HSE06 + SOC predicts that free holes in cubic RhSbS (P2_13, #198) has a thermopower S with 1e+18 carriers/cm³ at 600 K of 640 μV K⁻¹, a thermopower S with 1e+19 carriers/cm³ at 600 K of 443 μV K⁻¹, a thermopower S with 1e+20 carriers/cm³ at 600 K of 253 μV K⁻¹ and a thermopower S with 1e+21 carriers/cm³ at 600 K of 101 μV K⁻¹.